Calculated properties

B_1 on Au(111); r2SCAN+rVV10; d$_{min}$(adatom–Au) at the lowest-energy adsorption site: 2.01 Å; z$_{ad}$ − z$_{top}$(clean) at the lowest-energy site: 0.78 Å; Bader charge q in the most favorable site: 0.71 e; magnitude of the adatom's Hirshfeld magnetic moment (spin only) at the lowest-energy site: 0.00 μ_B
Ga3AlP4 (P-43m), Na on Al's site, an ordered alloy; r2SCAN (remark: the spin is unsure; this charge state isn't settled); μ_Na in the PAW sphere at defect charge state q = +1: 0.03 μ_B; μ_Na in the PAW sphere at defect charge state q = 0: 0.02 μ_B
reaction H2* → 2 H* on Si-terminated MnP-type RhSi(011) (axes b < a < c) precovered with 18.9 F per nm², 1.58 nm² cell; rev-vdW-DF2 (remark: not checked against measurements; the surface itself rearranges; the layer rearranges into a lower form than its reference; an adsorbed state may be short-lived; the layer has a lower arrangement that the search missed; may include a further rebuilding of the surface); surface reaction energy ΔE, each adsorbate in its own cell: 4.65 eV
In on Ti's site in amorphous Ti42Si8N50, mean over sites; PBEsol on r2SCAN geometries (remark: not checked against measurements; a learned potential made the glass; sites were chosen for an easy hop of the host's atom); vacancy-mediated migration barrier into an adjacent Ti vacancy: 0.51 eV
α-cristobalite SiO$_{2}$ (101) with silanol number α$_{OH}$ = 4.9 nm⁻² (single silanols), Zr atom (in C13H17O4Zr; bonded to O and 6 C, and to O of the surface) of the adsorbed product of the step O-Zr(MeCp)2(OMe)* + O3 → O-Zr(MeCp)(OMe)(MeCpO3)* (earlier: Zr(MeCp)2Me(OMe) binds at O-H and loses Me as CH4), coverage 0.61 per nm²; r2SCAN ΔSCF on r2SCAN+rVV10 geometries (remark: not checked against measurements; the product may have lower forms; less sure for a transition metal in a compound); core-level Zr 3d5/2 binding-energy shift (relative to Zr bonded to O and 11 C in gaseous Zr(MeCp)2Me(OMe)): 1.38 eV; initial-state part of the Zr 3d5/2 shift (relative to Zr bonded to O and 11 C in gaseous Zr(MeCp)2Me(OMe)): 1.81 eV; final-state (screening) part of the Zr 3d5/2 shift (relative to Zr bonded to O and 11 C in gaseous Zr(MeCp)2Me(OMe)): -0.43 eV
gas-phase ligand exchange Ti(N(CH3)2)2Cl2 + SiH2Cl2 → Ti(N(CH3)2)Cl3 + SiH2ClN(CH3)2; r2SCAN-D4//ωB97X-D3(BJ) (remark: not checked against measurements; a lower saddle may exist); enthalpy change at 298 K from the separated reactants to the singlet activated complex of step 1 of 2: 14.8 kJ mol⁻¹
bare β-Si3N4(0001), C atom (in C6H18N3Si; bonded to 2 H and N, and to Si of the surface) of reacted SiH(NMe2)3 (split into C6H18N3Si (on N and Si) and H (on N)), coverage 0.67 per nm²; r2SCAN ΔSCF on r2SCAN+rVV10 geometries (remark: its lab check passed, but had no case like this; the surface is metastable, as it has a lower form; other products may be lower); C 1s binding energy (referenced to the vacuum level of the adsorbate-free surface, calibrated to one measured line): 290.30 eV
ZrSi$_{2}$ (zirconium disilicide) (Cmcm), suspended (010)-oriented film, 2.48 nm in thickness,, 16 atomic layers, both faces Si-terminated and cut 2.14 Å above the next Zr layer; PBEsol on rescaled r2SCAN geometries (remark: this method missed its lab check on elements' work functions); Φ: 5.30 eV
reaction Ir(C2H4)2(acac)* → Ir(CH3C(O)CC(CH3)O)(C2H4)2* + H* on Ir(211) precovered with 7.7 CO per nm², 1.82 nm² cell, acac: acetylacetonate; RPBE//rev-vdW-DF2; apparent activation energy relative to the gas-phase reactant: 4.38 eV; difference in gas-referenced transition-state energy between the covered and clean surfaces (covered − clean): 4.27 eV
rocksalt CaO with 1 Ca replaced by Mg in a supercell of 16 formula units, stress-free; HSE06 on r2SCAN+rVV10 geometries (remark: not checked against measurements); total energy minus that of 0.937 rock-salt CaO + 0.063 rock-salt MgO: 49.2 meV per formula unit
HfZrO$_{4}$ (HZO) (Pc), Pt dopant on a Hf site, polar orthorhombic phase, Hf and Zr in alternate (001) planes, charge +1, spin 1/2, about C1 symmetry, nucleus: Hf with 7 O at 2.01 to 2.43 Å, 2.43 Å from the atom with the most spin; DD-PBE0 on HSE06 geometries; ∫(ρ↑ − ρ↓) dV over the atom's Voronoi cell: -0.004 electrons
zinc-blende GaAs (F-43m), Be on Ga's site next to N on As's site, charge -1, C3v symmetry, local vibrational mode: the 2nd highest of 4, shared by the defect's N and Be, 2-fold degenerate; HSE06 at r2SCAN's lattice; ω$_{harm}$ (64-site cell, 1 k-point): 488 1/cm